Computed values

Crystal  System  Theory  Remark  Result
gaseous MnF3  name: manganese trifluoride  CCSD(T)//ωB97X-D3(BJ)  not checked against measurements  vertical electron affinity 2.54 eV; adiabatic electron affinity 3.61 eV; anion vertical detachment energy 5.03 eV
gaseous RuHCl3  name: trichlorohydridoruthenium  B2GP-PLYP-D3(BJ)//ωB97X-D3(BJ)  not checked against measurements; a ground state's spin is unsure; spin-contaminated  vertical electron affinity 2.51 eV; adiabatic electron affinity 3.15 eV; anion vertical detachment energy 3.50 eV
gaseous IrI(CO)2  name: dicarbonyliodoiridium  ωB97M-V//ωB97X-D3(BJ)  not checked against measurements; probably a little low, as the bonds to iodine come out too short  vertical electron affinity 1.81 eV; anion vertical detachment energy 2.66 eV
gaseous S2F10  name: disulfur decafluoride  B2GP-PLYP-D3(BJ)//ωB97X-D3(BJ)  not checked against measurements  vertical electron affinity 1.27 eV; anion vertical detachment energy 4.74 eV
gaseous Ni(O2CH)2  name: bis(formato)nickel  B2GP-PLYP-D3(BJ)//ωB97X-D3(BJ)  not checked against measurements; a ground state's spin is unsure  vertical electron affinity 1.54 eV; adiabatic electron affinity 2.34 eV
gaseous MoO2ClI  name: chloroiododioxomolybdenum  PBE0-D3(BJ)//ωB97X-D3(BJ)  not checked against measurements; probably a little low, as the bonds to iodine come out too short  vertical electron affinity 2.15 eV; anion vertical detachment energy 3.10 eV
gaseous BClBr2  name: dibromochloroborane  CCSD(T)//ωB97X-D3(BJ)  not checked against measurements  vertical electron affinity 0.11 eV; adiabatic electron affinity 0.79 eV; anion vertical detachment energy 1.86 eV
gaseous La(iPrCp)2  name: bis(isopropylcyclopentadienyl)lanthanum  ωB97M-V//ωB97X-D3(BJ)  not checked against measurements; spin-contaminated; not a one-electron transition, so may not be a spectrum's first strong band  vertical electron affinity 0.25 eV